RhAgRb2Cl6 [P-3m1], (10-10) surface plane, 12.0 Å film; HISS; calculated minimum vertical band gap: 3.740 eV
CsZnInP2 [C2/m]; BEEF-vdW; calculated minimum vertical band gap: 1.028 eV
MgNaRbO2, (001) film, about 9 Å thick (on the ordered crystal's own axes); HSE06; calculated minimum vertical band gap: 2.869 eV
SnHf2Se6 [C2/m]; HSE06+D3; calculated minimum vertical band gap: 1.474 eV
ordered Cd0.2Zn0.8Te [Cm]; HSE06; calculated minimum vertical band gap: 1.955 eV
Zn5MgSe4Te2 [P31m], (10-10) surface plane, 18.5 Å film; r2SCAN; calculated minimum vertical band gap: 2.232 eV
Ga3N2P [P31m], (10-10) surface plane, 10.2 Å film; HSE06; calculated minimum vertical band gap: 2.229 eV
ordered AlP0.4As0.6 [C2], (100) surface plane, 17.7 Å film; r2SCAN+D4; calculated minimum vertical band gap: 0.860 eV
Ag2SiSeTe2 [Cmc21], (010) surface plane, 11.1 Å film; r2SCAN+D4; calculated minimum vertical band gap: 1.154 eV
TaCa3N3 [Cmcm], (001) surface plane, 10.2 Å film; PBEsol; calculated minimum vertical band gap: 0.610 eV
ordered In0.8Ga0.2P [I-4]; HSE03; calculated minimum vertical band gap: 1.423 eV [measured: In0.8Ga0.2P (alloy, F-43m): band gap = 1.54 eV (single crystal, 300 K, direct, absorption)]
CsHSe [P21/m], (100) surface, 9.5 Å film; GW (G0W0@r2SCAN) (remark: doubtful); calculated minimum vertical band gap: 5.403 eV